First-principles data

Task: estimate the r2SCAN+rVV10 result for the (Bi_Sr + Sr_Bi) defect complex in Sr6Bi3O2 (I4/mmm, #139) (charge: 0) (remark: ends as another defect, in which an exchanged atom lies far from the site that it was given).
Answer: energy to exchange two nearby atoms 3.38 eV

Task: estimate the r2SCAN+U result for the (010) face of FeV3O8 (Cm, #8) (FeV3O8 termination above FeV3O8).
Answer: outer atoms move out from slab middle (Fe) -0.06 Å